First-principles data

- scandium oxide (R-3c): PBE+D2 (remark: doubtful: it includes the strain energy of another functional's geometry) heat of formation -3.55 eV per atom [observed: Sc2O3 (cubic, Ia-3): formation enthalpy = -1908.3 kJ/mol (298 K)]
- W4Mo3 (C2/m): DFT-PBE (remark: doubtful: it includes the strain energy of another functional's geometry) heat of formation 0.01 eV per atom
- Rb2TaNbO6 (Pmm2): DFT-PBEsol heat of formation -2.63 eV per atom
- A15 V3Al, spins ferromagnetic: DFT-PBE heat of formation -0.14 eV per atom
- Sn2CGe (R3m): DFT-r2SCAN (remark: doubtful: it includes the strain energy of another functional's geometry) heat of formation 0.41 eV per atom
- Sn3N4 (I-43d): DFT-PBEsol heat of formation 0.13 eV per atom
- WMoC (P3m1): revTPSS (remark: doubtful: it includes the strain energy of another functional's geometry) heat of formation -0.08 eV per atom
- Ge2Y2Te5 (P-3m1): RPBE (remark: doubtful: it includes the strain energy of another functional's geometry) heat of formation -0.74 eV per atom